Compound & System & Theory & Remark & Result \\
\hline
hexagonal iron(II) selenide & (10-10) face, 9.9 Å thin film & PBE & - & net magnetization 1.25 μB/atom \\
germanium monosulfide & isolated sheet & SevenNet-l3i5 (machine-learned potential) & - & maximum zone-centre vibrational frequency of the computational cell 267.5 cm⁻¹ \\
wollastonite-1A (calcium metasilicate) & neutral oxygen vacancy (V$_{\mathrm{O}}$) (site 4 of 9), supercell of 30 atoms & PBEsol & - & theoretical largest gap near E$_{F}$ 3.224 eV; theoretical ε(lowest unoccupied) − ε(highest occupied) 3.224 eV \\
ordered InTe$_{0.5}$S$_{0.5}$ & isolated sheet & PBEsol & doubtful & ionization energy 5.49 eV \\